{"formula": "scandium(III) selenide (111) contacted by ruthenium aluminide (100)", "xc": "r2SCAN+rVV10 with HSE06 band edges", "remark": "this method failed a lab check: a barrier's change between two metals on one substrate", "electron barrier height [eV]": 0.26, "hole barrier height [eV]": 0.99}
{"formula": "ferroelectric orthorhombic zirconia (100) covered by molybdenum diphosphide (010)", "xc": "r2SCAN+rVV10", "shortest distance across the interface [angstrom]": 1.63, "interfacial dipole [eV]": 1.01}
{"formula": "Fm-3m NdSe(100) on F-43m ZnTe(100)", "xc": "r2SCAN+rVV10", "shortest distance across the interface [angstrom]": 3.04, "interfacial dipole [eV]": -1.56}
{"formula": "β-(Al0.625Ga0.375)2O3/β-Ga2O3, pseudomorphic on β-Al0.75Ga1.25O3(001)", "xc": "a dielectric-dependent hybrid + spin-orbit coupling", "barrier height for electrons going from β-(Al0.625Ga0.375)2O3 to β-Ga2O3 [eV]": -1.166, "theoretical band gap of β-(Al0.625Ga0.375)2O3 [eV]": 6.570, "theoretical band gap of β-Ga2O3 [eV]": 5.210}
{"formula": "monolayer platinum diselenide/gallium (010)", "xc": "r2SCAN+rVV10", "unrelaxed separation energy per unit area [J m-2]": 0.878, "interface distance d [angstrom]": 2.378, "work function Φ of the contact [eV]": 4.865, "change in vacuum level upon adsorption of the 2D material [eV]": -0.020}
{"formula": "barium (110)–PdCoO2 (01−12) interface", "xc": "r2SCAN+rVV10", "interface spacing [angstrom]": 1.60}
{"formula": "Re3B on CdZnTe2(110)", "xc": "r2SCAN meta-GGA", "specific interface energy γi [J m-2]": 1.98}
{"formula": "tetragonal barium titanate (100)/lanthanum copper oxyselenide (102)", "xc": "r2SCAN+rVV10 with HSE06 band edges", "barrier height for holes going from BaTiO3 to LaCuOSe [eV]": -2.38, "barrier height for electrons going from LaCuOSe to BaTiO3 [eV]": -1.72}
{"formula": "InAsP (P fraction 0.25)/AlGaSb (Al fraction 0.75), pseudomorphic on GaSb(001)", "xc": "HSE06 + spin-orbit coupling", "barrier height for electrons going from InAs0.75P0.25 to Al0.75Ga0.25Sb [eV]": 1.265, "barrier height for holes going from InAs0.75P0.25 to Al0.75Ga0.25Sb [eV]": -0.350, "theoretical band gap of InAs0.75P0.25 [eV]": 0.435, "theoretical band gap of Al0.75Ga0.25Sb [eV]": 1.350}
{"formula": "largely disordered LuPt electrode on amorphous alumina", "xc": "r2SCAN with HSE06 band edges", "remark": "a learned potential made the glass; doubtful", "hole barrier height [eV]": 4.963}
{"formula": "Al0.5625Ga0.4375As/In0.625Ga0.375P on GaAs(001)", "xc": "HSE06 + spin-orbit coupling", "barrier height for electrons going from Al0.5625Ga0.4375As to In0.625Ga0.375P [eV]": -0.333, "barrier height for holes going from Al0.5625Ga0.4375As to In0.625Ga0.375P [eV]": 0.122, "theoretical band gap of Al0.5625Ga0.4375As [eV]": 1.956, "theoretical band gap of In0.625Ga0.375P [eV]": 1.745}
{"formula": "Sn(100) on LaOCl(001) (matlockite structure)", "xc": "r2SCAN+rVV10", "remark": "this method failed a lab check: a work of adhesion's change between two substrates", "reversible work per unit area to separate the interface into two free surfaces [J m-2]": 0.30, "effective work of adhesion min(W_sep, 2γ_metal) [J m-2]": 0.30, "equilibrium wetting angle θeq [degrees]": 120}
{"formula": "CdZnTe2 (100) [zincblende (110)] covered by cadmium telluride (110)", "xc": "r2SCAN+rVV10", "reversible work per unit area to separate the interface into two free surfaces [J m-2]": 0.79, "minimum film–substrate interatomic distance [angstrom]": 2.64, "interfacial dipole [eV]": -0.11}
{"formula": "Al0.4375Ga0.5625As0.75P0.25/AlGaAs (Al fraction 0.5625), pseudomorphic on GaAs(001)", "xc": "HSE06 + spin-orbit coupling", "barrier height for electrons going from Al0.4375Ga0.5625As0.75P0.25 to Al0.5625Ga0.4375As [eV]": 0.072, "barrier height for holes going from Al0.4375Ga0.5625As0.75P0.25 to Al0.5625Ga0.4375As [eV]": -0.010, "theoretical band gap of Al0.4375Ga0.5625As0.75P0.25 [eV]": 1.894, "theoretical band gap of Al0.5625Ga0.4375As [eV]": 1.956}
{"formula": "interfacial Fe impurity occupying the Al, Ga or In site in the In0.5Al0.5As-on-In0.5Ga0.5As(001) heterostructure", "case": "areal density 1.44 × 10¹⁴ cm⁻²", "xc": "HSE06 hybrid DFT", "relative energy (Ga site in bulk-like In0.5Ga0.5As vs. main interface site) [eV]": -0.01, "energy difference ΔE when replacing Ga in the fourth In0.5Ga0.5As atomic layer, measured from the main interface site [eV]": 0.00, "substitutional impurity energy on the gallium site in the second atomic plane of In0.5Ga0.5As, referenced to the principal interface site [eV]": 0.00, "relative energy (Al site in bulk-like In0.5Al0.5As vs. main interface site) [eV]": 0.05}
{"formula": "crystalline VN on amorphous ZrO2", "xc": "r2SCAN with HSE06 band edges", "remark": "a learned potential made the glass; doubtful", "hole barrier height [eV]": 3.958}
{"formula": "film of amorphous Hf0.6In0.4O1.8 on gallium nitride", "xc": "r2SCAN with hybrid band edges", "remark": "a learned potential made the glass; this method failed a lab check: barrier for electrons", "ΔEc (barrier for electrons) [eV]": 0.202}
{"formula": "monolayer MoSSe (S side down)/cobalt disilicide (111)", "xc": "r2SCAN+rVV10 with HSE06 band edges", "remark": "this method failed a lab check: a barrier's change between two contacts, against spectra", "electron barrier height [eV]": 0.758, "hole barrier height [eV]": 1.189}
{"formula": "Zr3Cu4Si2 on c-BN (001)", "xc": "r2SCAN with HSE06 band edges", "remark": "this method failed its lab check", "electron barrier height [eV]": 3.24, "hole barrier height [eV]": 2.54}
{"formula": "potassium telluride (111) covered by titanium trialuminide (101)", "xc": "r2SCAN+rVV10", "remark": "this method failed a lab check: work of separation", "work per unit area to separate the interface into two free surfaces [J m-2]": 0.44}
{"formula": "F-43m AlSb(110) on F-43m GaSb(110)", "xc": "r2SCAN+rVV10", "reversible work per unit area to separate the interface into two free surfaces [J m-2]": 1.45, "minimum film–substrate interatomic distance [angstrom]": 2.65, "interfacial dipole [eV]": -0.04}
{"formula": "CuAu (101)–lithium tantalate (11−20) interface", "xc": "r2SCAN+rVV10", "interface spacing [angstrom]": 1.92}
{"formula": "RbSmO2 (0001) covered by ilmenite-type calcium stannate (01-12)", "xc": "r2SCAN+rVV10", "work per unit area to separate the interface into two free surfaces [J m-2]": 0.26, "shortest distance across the interface [angstrom]": 3.13, "interfacial dipole [eV]": 0.88}
{"formula": "dicobalt silicide (001) covered by nickel monosilicide (001)", "xc": "r2SCAN+rVV10", "work per unit area to separate the interface into two free surfaces [J m-2]": 3.96, "shortest distance across the interface [angstrom]": 2.19, "work function difference (NiSi minus Co2Si) [eV]": -0.23}
{"formula": "β-Al0.25In0.25Ga1.5O3/β-(In0.125Ga0.875)2O3, pseudomorphic on β-Ga2O3(010)", "xc": "a dielectric-dependent hybrid + spin-orbit coupling", "barrier height for electrons going from β-Al0.25In0.25Ga1.5O3 to β-(In0.125Ga0.875)2O3 [eV]": -0.217, "theoretical band gap of β-Al0.25In0.25Ga1.5O3 [eV]": 5.016, "theoretical band gap of β-(In0.125Ga0.875)2O3 [eV]": 4.846}
{"formula": "ferroelectric orthorhombic hafnium oxide (210) contacted by BaAg2 (011)", "xc": "r2SCAN+rVV10 with HSE06 band edges", "remark": "this method failed a lab check: a barrier's change between two metals on one substrate", "electron barrier height [eV]": 1.54, "hole barrier height [eV]": 4.50}
{"formula": "P-4m2 InGaP2(001) [zincblende (100)] on F-43m BeTe(100), fit 2", "xc": "r2SCAN+rVV10 with dielectric-dependent hybrid r2SCAN band edges", "remark": "not checked against measurements", "barrier height for holes going from InGaP2 to BeTe [eV]": -0.36, "barrier height for electrons going from BeTe to InGaP2 [eV]": -1.19}
{"formula": "monoclinic alumina (100) contacted by YGe (111)", "xc": "r2SCAN+rVV10 with HSE06 band edges", "remark": "this method failed a lab check: a barrier's change between two metals on one substrate", "electron barrier height [eV]": 2.13, "hole barrier height [eV]": 4.50}
{"formula": "MgGa2 on 6H-SiC(0001)", "xc": "r2SCAN with HSE06 band edges", "remark": "this method failed its lab check", "electron barrier height [eV]": 1.14, "hole barrier height [eV]": 1.76}
{"formula": "amorphous SiO2/largely crystalline HfO2 with a mixed oxide layer of 75% Ce and 25% Gd", "xc": "r2SCAN meta-GGA", "remark": "a learned potential made the glass", "change in threshold voltage [V]": -0.508, "thickness gain [angstrom]": 2.910, "E_form per cation w.r.t. crystalline oxide [eV]": 0.332}
{"formula": "rubidium hexachlorotellurate (111) covered by cobalt distannide (100)", "xc": "r2SCAN+rVV10", "shortest distance across the interface [angstrom]": 3.50, "interfacial dipole [eV]": 0.28}
{"formula": "bilayer with PtTeS on top of WSi2N4", "xc": "r2SCAN+rVV10", "remark": "unreliable, as it has next to no gap", "interlayer adhesion energy [meV/Å^2]": 17.70, "interlayer separation [angstrom]": 3.278, "interfacial dipole [eV]": 0.30}